Calculated properties

ZrNbN<sub>2</sub> (space group #186), Hf substitutional on Zr (HfZr), Hf doping level: 12.5% by r2SCAN+SOC (remark: doubtful: the cells may differ in a second way, such as a distortion that only some of them made, so their differences needn't come from the stated change) => near-Fermi-level density of states (DOS, window half-width ≈ 0.4 eV) 0.352 states/eV per atom